HSE06 on r2SCAN geometries gives InAs (F-43m) with Si replacing 3.12% of the As atoms (5.6×10²⁰ cm⁻³) (periodic array of neutral dopants, at the undoped r2SCAN+rVV10 lattice, no spin-orbit coupling) (remark: not checked against measurements) a band velocity at the Fermi surface normalized to the undoped band's (corrected for the dopant array's band folding) of 1.01, a Bloch spectral weight of the unfolded band at the Fermi level E$_F$ of 90 %, a site-projected band weight on Si (Fermi surface) of 4.9 % and a Fermi-surface band character from the original atom on the dopant site, before substitution of 2.3 %.
HSE gives Vac$_{\mathrm{P}}$ in 3C-GaP (in its lowest form at each charge) (remark: not checked against measurements) a defect level E(+3/+1) − E$_v$, hydrostatic strain with ΔV/V₀ = -1.5% of 0.099 eV, a defect level E(+3/+1) − E$_v$, hydrostatic strain with ΔV/V₀ = +1.5% of 0.329 eV, a defect level (+3/+1) above E$_v$ with +2% biaxial strain in the (001) plane, in the energetically preferred orientation of 0.240 eV, a thermodynamic transition level (+3/+1) relative to the valence band maximum, uniaxial stress along [110] giving -1% strain, energetically preferred orientation of 0.086 eV and a thermodynamic transition level (+3/+1) relative to the valence band maximum, uniaxial stress along [110] giving +1% strain, energetically preferred orientation of 0.214 eV.
HSE predicts that Au$_{\mathrm{Ge}}$ in zincblende GeSi (ordered model, charge -1) (remark: rough, as its electronic state depends on the k-points) has a shortest Au–Si distance around Au (×4) of 2.38 Å.
r2SCAN+rVV10 gives cation-codoped polar orthorhombic HfO$_2$ containing In (3.12% of cation sites) and Ta (3.12% of cation sites) (stress-free, one quasi-random Hf30InTaO64 cell, lowest unconstrained path found for polarization reversal in 32 formula units) a V$_{TS}$ per cation of 32.85 Å3 and a computed band gap (at the transition state) of 4.3 eV.
LAK on r2SCAN geometries predicts that an O atom (bonded to 4 Ga at 1.94 to 2.04 Å) in amorphous Ga2O3 (defect-free, quenched sample 4) (remark: such values missed their lab check; a learned potential made the glass) has a ¹⁷O QCC (C_Q) of 2.28 MHz.
ωB97M-V//ωB97X-D3(BJ) gives the gas-phase dissociative ionization e⁻ + SnHF → SnH⁺ + F + 2 e⁻ (remark: not checked against measurements) a thermochemical onset at 0 K of 12.19 eV.
r²SCAN predicts that an excess Ir atom in non-crystalline Ru$_{50}$Zr$_{50}$ (relaxed from the largest voids, mean over sites) (remark: this method missed its lab check; a learned potential made the glass; single hops understate the barrier to diffusion) has a minimum migration energy for one hop of 1.12 eV.
r2SCAN molecular dynamics predicts that the recoil ejection of S from the surface of monolayer of WS2 (kick along the outward normal to the S atom, which has 3 S-W bonds to the surface and is outermost, 1.39 nm² cell at 0 K) (remark: not checked against measurements) has an estimated outward kinetic energy of the ejected S atom after a recoil of 6.618 eV of 0.16 eV and an estimated outward kinetic energy of the ejected S atom after a recoil of 9.082 eV of 2.71 eV.
ωB97M-V//ωB97X-D3(BJ) gives gaseous SiMe(nPr) (name: methyl(propyl)silicon) (remark: not checked against measurements) an adiabatic ionization energy (AIE) of 7.48 eV.
r2SCAN + T-matrix predicts that Ru$_{\mathrm{C}}$ in 3C-SiC (F$\bar{4}$3m, No. 216) (neutral) (remark: not checked against measurements) has a resonance frequency for phonon scattering of 3.4 THz.
r2SCAN on HSE06 geometries predicts that a vacancy of Mg in MgO (Fm-3m) (charge +2, spin 2, about D4h symmetry, nucleus: O with 5 Mg at 2.13 to 2.25 Å, with the most spin, mean of 4 alike) (remark: HSE06, which gave the structure, may spread the hole too far) has a nuclear quadrupole coupling constant of ¹⁷O of -10.8 MHz and a N↑ − N↓ in the atom's Voronoi cell of 0.626 electrons.
LDA predicts that P42/nmc-phase HfO$_2$ whose cation sites are 12.5% Er and whose O sites are 3.12% vacant, the vacancies compensating the dopant (stress-free, one quasi-random Hf28Er4O62 cell) (remark: not checked against measurements; the tetragonal cell is distorted, and is tetragonal only on average; 4f levels left out) has a computed band gap (counting any defect levels) of 4.3 eV.
ωB97M-V//ωB97X-D3(BJ) gives the gas-phase dissociation HfCp(NH2)2⁺ → HfCp(NH2)⁺ + NH2 (remark: not checked against measurements) a ΔE$_{diss}$(0 K) of 4.88 eV.
r2SCAN+rVV10 gives the etch step (*Si)3SiF + ClF(g) → (*Si)2SiF2 + *SiCl (ClF breaking the Si-Si back bond) on Si(111) capped by a monolayer of F, one on each topmost Si (1.15 nm² cell) (remark: not checked against measurements; a ligand bridges two atoms, which the equation doesn't show; other bonds change too) a reaction energy referenced to the separated reactants of -2.66 eV.
rev-vdW-DF2 predicts that an adlayer of cod on Si-terminated PtSi(011) (axes b < a < c) (1.58 nm² cell, cod: 1,5-cyclooctadiene) (remark: lies above a mixture of thinner and denser layers in rev-vdW-DF2) has a Φ at 1.3 adsorbates per nm² of 4.42 eV and a Bader net charge per adsorbed species (mean) at 1.3/nm² of -1.10 e.
ωB97M-V//ωB97X-D3(BJ) predicts that the gas-phase dissociation AlMe2(OEt)⁺ → AlMe2⁺ + OEt (remark: not checked against measurements; a structure keeps a stray imaginary mode) has a ΔE$_{diss}$(0 K) of 2.02 eV.